Calculated properties

tetragonal LiGe in No. 88 was studied in r2SCAN meta-GGA, where its ρ equals 3.86 g/cm3, its energy above the lowest-energy combination of other phases equals -23 meV per atom, its cohesion energy equals 3.03 eV/atom and its DOS at E$_F$ equals 0.05 per eV per atom. In the lab, LiGe (I41/a) shows a density of 3.75 g/cm³.

Within HSE06 hybrid DFT, rhombohedral KScS$_2$ in No. 166 is found to have a computed smallest valence-to-conduction band separation at the same k-point of 3.71 eV.

tetragonal NaCrF$_4$ in No. 113 was studied in r2SCAN meta-GGA, where its maximum altermagnetic splitting ΔE$_{max}$ equals 0.04 eV, its avg. altermagnetic splitting ΔE$_{avg}$ equals 0.010 eV and its energy by which the lowest altermagnetic ordering is favored over its best non-AM competitor equals -0.1 meV per magnetic atom.

Within r2SCAN meta-GGA, Sr2AsF in P4/nmm is found to have a ρ of 4.48 g/cm3, an energy above the lowest-energy combination of other phases of 63 meV per atom and a cohesion energy of 4.20 eV/atom.

Within r2SCAN+rVV10, tetragonal NaSiB$_5$ in No. 99 is found to have a ρ of 2.06 g/cm3 and a cohesion energy of 5.39 eV/atom.

double perovskite barium zinc tungstate was studied in r2SCANh, where its computed smallest valence-to-conduction band separation at the same k-point equals 4.40 eV, its computed band gap with SOC equals 4.23 eV, its ρ equals 7.72 g/cm3 and its energy above the lowest-energy combination of other phases equals -18 meV per atom.

Within r2SCAN meta-GGA, tetragonal KW$_2$O$_6$ in No. 123 is found to have a net spin moment of 0.00 μB/atom.

orthorhombic Th$_3$Pd$_2$Ga$_9$ in No. 71 was studied in r2SCAN meta-GGA, where its net spin moment equals 0.00 μB/atom.